crystal & symmetry & case & functional & remark & log10 of the vacancy concentration per host atom required to trap 50% of the F at 100 °C & log10 of the vacancy concentration per host atom required to trap 50% of the F at 400 °C & log10 of the vacancy concentration per host atom required to trap 50% of the F at 800 °C \\
\hline
hexagonal Ti$_2$AlC & P6$_3$/mmc & V_C–F complex & RPBE on rescaled r2SCAN geometries & not checked against measurements & -15.7 & -8.7 & -5.5 \\